SnCuO2 (P4mm), +3% strain applied along the [001] axis by WC → N(E) within ~0.2 eV of EF 0.423 states/eV per atom, avg. Fermi velocity vF 3.343 10⁵ m/s
NaCl-type lanthanum monoarsenide, +1.5% strain applied along the [110] axis by DFT-PBEsol (remark: doubtful) → N(E) within ~0.2 eV of EF 0.115 states/eV per atom
Ni4NdCsAs4 (C2/m) by DFT-PBEsol → N(E) within ~0.2 eV of EF 2.049 states/eV per atom, DOS spin polarization near EF 68.08 %, maximum spin magnetic moment on a single atom 3.191 μ_B
α-ditantalum carbide by SCAN → N(E) within ~0.2 eV of EF 0.230 states/eV per atom
Cu3Ir (R-3m) by DFT-PBEsol → N(E) within ~0.2 eV of EF 0.601 states/eV per atom, avg. Fermi velocity vF 4.580 10⁵ m/s
TaTiC2 (R-3m), under biaxial strain of -1.5% in the (0001) plane by DFT-PBEsol → N(E) within ~0.2 eV of EF 0.293 states/eV per atom, avg. Fermi velocity vF 6.886 10⁵ m/s, strain-induced change in total energy 9.608 meV atom⁻¹, ⟨σ∥⟩ (tension positive) -9.944 GPa
W4Ta (C2/m), under biaxial strain of -1.2% in the (001) plane by DFT-PBE → N(E) within ~0.2 eV of EF 0.376 states/eV per atom, strain-induced change in total energy 7.343 meV atom⁻¹, ⟨σ∥⟩ (tension positive) -6.056 GPa
HfTiCrN3 (P3m1), under biaxial strain of +1% in the (0001) plane by DFT-PBE → N(E) within ~0.2 eV of EF 0.409 states/eV per atom, DOS spin polarization near EF 2.24 %, maximum spin magnetic moment on a single atom 2.110 μ_B, strain-induced change in total energy 2.955 meV atom⁻¹, ⟨σ∥⟩ (tension positive) 4.661 GPa